{"formula": "pristine TiN(100)", "case": "surface Ti atom (bonded to 5 N, and to N of the adsorbate; level with the adsorbate-free surface's top heavy atom) beside intact adsorbed Sn(NMe2)4, surface concentration Γ = 0.86 nm⁻²", "xc": "r2SCAN+rVV10", "remark": "at best metastable, as a reacted form is lower", "shortest bond length Ti-N [Å]": 2.09, "longest bond length Ti-N [Å]": 2.14, "bond length Ti-N (to the adsorbate) [Å]": 2.53}